DFT results

1. clean tungsten (110) surface, reaction HfCl4 → HfCl3* + Cl* at a full inhibitor layer of 2,2,6,6-tetramethyl-3,5-heptanedione (enol) (bound by Hthd → C11H19O2* + ½ H2; 1.3 per nm²), less one molecule per cell,, 1.48 nm² cell: r²SCAN+rVV10 QTAIM charge of the reacting W atom at the transition state 0.08 e, QTAIM charge of the reacting Hf atom at the transition state 1.88 e, QTAIM charge of the reacting Cl atom at the transition state -0.67 e